| Crystal | Space group | Theory | Remark | Result |
|---|---|---|---|---|
| C9H13NO2S | P21 | r2SCAN+rVV10 | - | shear modulus μ 6.6 GPa; Young's modulus of elasticity 17.0 GPa; Poisson's ratio ν 0.28; mass per unit volume 1.44 g/cm3; bulk modulus 12.8 GPa; Ranganathan–Ostoja-Starzewski anisotropy index 1.3 |
| YScCuAl | F-43m | r2SCAN | - | unscreened free-electron (Drude) plasma energy 3.32 eV; lowest plasmon energy 13.11 eV; localised surface plasmon Q factor (−ε1/ε2) for 633 nm light 0.04; solar-weighted absorptance of an optically thick sample 49 %; light transmittance τv of a 10 nm layer 34 %; mean imaginary part of the interband dielectric function from 800 to 2500 nm 24 |
| monoclinic La2Rh2Ga3 | C2/m | r2SCAN | - | average partial charge on lanthanum by Bader partitioning 1.35 e; average partial charge on rhodium by Bader partitioning -1.14 e; average partial charge on gallium by Bader partitioning -0.14 e |
| C4H4Cl6Ga2N2 | P21/c | r2SCAN+rVV10 | - | density-of-states mass of conduction electrons 20 m_0; effective DOS Nc (T = 300 K) 2.2e+21 per cm³; ΔE to next CB 0.00 eV; hole effective mass mp* 6.7 m_0; mdh* 6.0 m_0; valence band effective density of states Nv at 300 K 3.7e+20 per cm³ |
| triclinic C17H14O5S | P-1 | r2SCAN with spin–orbit coupling | - | r2SCAN band gap with spin-orbit coupling 3.02 eV |
| monoclinic YZrSe3 | C2 | r2SCAN+rVV10 | metallic, and in good metals electrons carry most of the heat | K/μ 1.57; longitudinal wave speed cL 4.36 km/s; transverse sound velocity 2.56 km/s; mean sound velocity vm 2.84 km/s; Debye temperature 287 K; lower limit of lattice thermal conductivity 0.61 W/m-K |
| tetragonal Y2Co3P4 | P-4m2 | r2SCAN | - | perceptual lightness L* 72; a* value 2; color parameter b* 1; chroma C* 3 |
| Mg2MnO4 | P4122 | r2SCAN+U shifted to the HSE06 gap | - | static refractive index n(0) 2.03; optical dielectric constant 4.12; 589 nm refractive index 2.10; long-wavelength Δn 0.019; double refraction for 589 nm light 0.023; νd 20 |